First-principles data

| Compound | Space group | Case | Functional | Remark | Result |
|---|---|---|---|---|---|
| ordered HgSe0.125S0.375Te0.5 | C2, No. 5 | - | MACE-MPA-0 (machine-learned potential) | - | G_Hill 13.14 GPa; E_Hill 35.19 GPa; highest Γ-point phonon frequency of the simulation cell 214.5 cm⁻¹; formation energy referenced to the I-42d phases of Hg2SeTe and Hg2STe -0.246 meV atom⁻¹; Poisson's ratio (Voigt–Reuss–Hill average) 0.339; longitudinal sound speed in the polycrystalline material 2.716 km/s |
| Mg3Cd4S6Se | Cm | - | DFT-r2SCAN | - | length of lattice vector a 13.63 angstrom; b 4.120 angstrom; cell parameter along the c axis 12.32 angstrom |
| Rh2In5 | C2/m, No. 12 | - | DFT-r2SCAN | - | formation energy -0.35 eV per atom |
| MgAuSb | F-43m | - | DFT-PBEsol | - | volume 22.4 Å³ per atom |
| ordered In0.5Ga0.5P0.25As0.75 | Pm, No. 6 | N substitutional on As (site 6 of 6), 1 out of 12 | DFT-r2SCAN | - | theoretical gap between the highest occupied and lowest unoccupied levels 0.000 eV |
| CaCr2HfO6 | R3, No. 146 | - | DFT-r2SCAN | - | theoretical largest spacing between adjacent energy levels near the Fermi level 2.570 eV; theoretical gap between the highest occupied and lowest unoccupied levels 2.570 eV |
| HfNb2C2 | C2/m, No. 12 | Y substitutional on Hf, 1 out of 7 | DFT-HSE06 | - | substitution energy 1.09 eV |
| ordered Sn0.8Ge0.2Te | R-3m, No. 166 | (11-20)-oriented surface, 8.8-Å-thick slab | HISS | doubtful: it includes the strain energy of another functional's geometry | surface energy σ 0.17 J/m2 |